DFT results

We ran HSE06 on Ti4C2O [C2/m] (remark: doubtful: it includes the strain energy of another functional's geometry) and found that its formation energy is -1.40 eV per atom.
We ran PBEsol+SOC on Ca3Nb3Ir6Al2Zn [F222] and found that its formation energy is -0.49 eV per atom.
We ran PBEsol on Cu4In4Se7S [Imm2] and found that its formation energy is -0.42 eV per atom.
We ran PET-OMat-S (machine-learned potential) on MgZrPdCu [F-43m] and found that its formation energy is -0.43 eV per atom.
We ran HSE06 on YHfCoAs2 [P6_3mc] (remark: doubtful: it includes the strain energy of another functional's geometry) and found that its formation energy is -1.15 eV per atom.
We ran PET-MAD-S 1.6 (machine-learned potential) on MgBeZn2Te4 [Pm] and found that its formation energy is -0.66 eV per atom.
We ran r2SCAN+D4 on RbSbF3Br [P-1] (remark: doubtful: it includes the strain energy of another functional's geometry) and found that its formation energy is -2.41 eV per atom.
When Fe2Co3Ge [P-3m1] is calculated with PBEsol, the formation energy is -0.13 eV per atom.
When Zr5AgIn4 [P4/mmm] is calculated with r2SCAN, the formation energy is -0.36 eV per atom.
We ran PET-OMat-S (machine-learned potential) on HfZr2SiC4 [P3m1] and found that its formation energy is -0.13 eV per atom.
We ran SevenNet-l3i5 (machine-learned potential) on YCo4Sn2Ge4 [I-42m] and found that its formation energy is -0.37 eV per atom.
When Ag2Al6As3PTe4 [Fmm2] is calculated with PET-OMat-S (machine-learned potential), the formation energy is -0.41 eV per atom.
When Co2Ni2Cu [P-3m1] is calculated with optPBE-vdW (remark: doubtful: it includes the strain energy of another functional's geometry), the formation energy is 0.02 eV per atom.
We ran r2SCAN+D3(BJ) on orthorhombic indium(III) tungstate and found that its formation energy is -2.16 eV per atom.
When TlSe-type KInS2 [I4/mcm] is calculated with PBEsol, the formation energy is -0.95 eV per atom.
We ran LDA on TiP2O6F2 [P-3m1] (remark: doubtful: it includes the strain energy of another functional's geometry) and found that its formation energy is -2.83 eV per atom.
When YAgSnTe3 [P21/m] is calculated with r2SCAN, the formation energy is -0.78 eV per atom.
We ran r2SCAN+rVV10 on NiSn2 [Pnma] and found that its formation energy is -0.09 eV per atom.
We ran PET-MAD-S 1.6 (machine-learned potential) on HfTi5V2N4 [Pm] and found that its formation energy is -1.36 eV per atom.
When Mg2Zn3CdSe4Te2 [Cm] is calculated with MACE-MPA-0 (machine-learned potential), the formation energy is -0.79 eV per atom.
When SrRu2O6 [P-31m] is calculated with MACE-MPA-0 (machine-learned potential), the formation energy is -1.60 eV per atom.
We ran PBEsol on Ni2AuCu8 [C2/m] and found that its formation energy is 0.00 eV per atom.
When Mg4Pt2Ga3 [C2/m] is calculated with MACE-MPA-0 (machine-learned potential), the formation energy is -0.52 eV per atom.
We ran r2SCAN on Ru4RhPt3 [P4mm] and found that its formation energy is 0.02 eV per atom.